At the rev-vdW-DF2 level, the band of the Hf-Cl stretch of Cl bonded to Hf (2 modes per cell) at the reacting site after the step O-H* + HfCl4 → O-HfCl3* + HCl on Si(100)-(2×1) with coadsorbed OH and H (one pair per dimer, all OH along one edge of the dimer row) (supercell cross-section 1.2 nm²) (remark: not checked against measurements; the product may have lower forms) shows an infrared intensity (per cell, field normal to the surface) of 25 km/mol. At the GGA-PBEsol level, the band of the O-H stretch of weakly hydrogen-bonded OH bonded to Si (the lower in wavenumber of 2 such; one mode per cell) at the reacting site before the step Hf-O-H* + ZrCl4 → Hf-O-ZrCl3* + HCl (earlier: HfCl4 binds at O-H and loses Cl as HCl, then H2O replaces the grafted group's Cl with OH, releasing HCl (three times)) on Q³ α-cristobalite SiO2(101) surface (4.9 SiOH nm⁻²) (supercell cross-section 1.6 nm²) (remark: not checked against measurements) shows an infrared intensity (per cell, field normal to the surface) of 14 km/mol.